Simulation summary

1. MnO2 (P4_2/m, No. 84): r2SCAN calculated Eg^dir 1.69 eV; vs measured: MnO2 (β, P42/mnm): band gap 0.26 eV
2. Tm2ScAs2 (P4/mbm, No. 127): PBE atomic volume 22.0 Å^3/atom
3. CrMn3B2 (Fmm2): r2SCAN atomic volume 9.1 Å^3/atom
4. CaGdAgF6 (P-6, No. 174): r2SCAN formation energy from the elements -3.64 eV/atom